Calculated properties

Compound  Space group  Case  Theory  Remark  Result
hafnon (HfSiO4)  -  Si_Hf-Y_Hf pair, charge -2, spin 1/2, about C1 symmetry, nucleus: O with 1 Si at 1.60 Å and 1 Hf at 2.13 Å, 2.48 Å from the atom with the most spin  HSE06 hybrid DFT  -  net p spin on the atom (in its PAW sphere) 0.031 electrons
Ru2Al3  #139  Sn_Al center, most stable of the symmetry-inequivalent sites  optB86b-vdW on r2SCAN geometries  not checked against measurements  solution energy (against bulk Sn and bulk Al) 1.17 eV
charge-compensated Al-doped tetragonal HfO2 (P42/nmc) with Al on 12.5% of cation sites and vacancies on 3.12% of O sites  -  epitaxially strained to the (001) plane of the polar phase at -2% biaxial strain, in its own lowest-energy orientation, single Hf28Al4O62 SQS  r2SCAN meta-GGA  the same calculation in r2SCAN+rVV10 missed its lab check; a more distorted form of the stress-free polar phase is lower; the tetragonal cell is distorted, and is tetragonal only on average  energy relative to the polar Pca21 film -53.2 meV per formula unit
a-In-Zn-O (cation ratio In:Zn = 1:5)  -  O atom (bonded to 4 Zn; 2.74 Å from the defect) at two interstitial H from a split H2 (charge 0; as one H on metal and a hydroxyl; the metals nearest to either H are Zn at 1.7 Å, Zn at 1.7 Å, Zn at 2.3 Å, Zn at 2.4 Å and Zn at 2.6 Å)  HSE06 on r2SCAN geometries  such values missed their lab check; a learned potential made the glass  quadrupole coupling C_Q of ¹⁷O 2.14 MHz
amorphous In-Ga-Zn-O (In:Ga:Zn = 2:3:1)  -  O atom (bonded to 2 In, 1 Ga and 1 Zn; 2.88 Å from the defect) at interstitial H (charge -1; as a hydroxyl; nearest metals Zn at 2.2 Å, In at 2.4 Å, In at 2.6 Å, In at 2.8 Å and Ga at 3.3 Å)  LAK on r2SCAN geometries  such values missed their lab check; a learned potential made the glass; metals trap two of the electrons, and in HSE06 such forms are almost never as stable as charge +1; the sign means little, as η is near 1  quadrupole coupling C_Q of ¹⁷O -2.34 MHz
non-crystalline ZrF4  -  reaction Zr* + 4 F* + C2H6(g) → Zr vacancy + ZrF3(C2H5)(g) + HF(g) at a top Zr atom (originally bonded to 6 F), 1.39 nm² supercell  r2SCAN+rVV10  this method missed its lab check on which materials etch; one site of one small amorphous model  overall reaction energy per atom removed 5.41 eV
α-Al2O3  -  Mg_Al-Zn_Al pair, energetically preferred configuration in each charge state  HSE06 hybrid DFT  the supercell may bias an open shell's anisotropy; its two charges lie on unlike sites or axes; not checked against measurements  transition level above the valence band top at a hydrostatic volume change of -1.5% (0/-1) 0.934 eV; transition level above the valence band top at a hydrostatic volume change of +1.5% (0/-1) 0.930 eV; transition level above the valence band top at -2% biaxial strain in the (001) plane (0/-1) 0.942 eV; transition level above the valence band top at +2% biaxial strain in the (001) plane (0/-1) 0.711 eV; transition level above the valence band top at -1% strain under uniaxial stress along [100] in the most favourable orientation (0/-1) 0.947 eV; transition level above the valence band top at +1% strain under uniaxial stress along [100] in the most favourable orientation (0/-1) 0.892 eV
hydroxylated monoclinic ZrO2(-111) surface (4.5 bridging OH/nm²)  -  N atom (bonded to 2 C and Hf) of intact adsorbed HfCp(NMe2)3, θ = 0.75 nm⁻²  HSE06 ΔSCF on r2SCAN+rVV10 geometries  not checked against measurements; partly dissociated, with a bond stretched by over 18%; at best metastable, as a reacted form is lower; a bond of the surface opens  core-level N 1s binding-energy shift (relative to N bonded to 2 C and Hf in gaseous HfCp(NMe2)3, a mean over 3 such atoms) -0.98 eV